Simulation summary

Crystal	Space group	Theory	Result
SrZn(OH)4·H2O	P-1	r2SCAN shifted to the HSE06 gap	refractive index at 589 nm in a direction 12° from the b axis 1.57; principal refractive index at 589 nm (axis inclined 31° to c) 1.57; refractive index n at 57° from [100] (λ = 589 nm) 1.59
trigonal FrGa(SO4)2	No. 147	r2SCAN shifted to the HSE06 gap	refractive index at 589 nm (E ⊥ c) 1.61; refractive index n in the crystallographic c direction at λ = 589 nm 1.62
C12H13NO5	P-1	r2SCAN+rVV10 shifted to the HSE06 gap	refractive index n at 40° from [100] (λ = 589 nm) 1.51; principal refractive index at 589 nm (axis inclined 14° to c) 1.88; refractive index n at 52° from [100] (λ = 589 nm) 2.05
monoclinic KAgSrCl4	No. 11	r2SCAN+rVV10 shifted to the HSE06 gap	refractive index nb at 589 nm 1.71; principal refractive index at 589 nm (axis inclined 39° to c) 1.74; refractive index n at 20° from [100] (λ = 589 nm) 1.76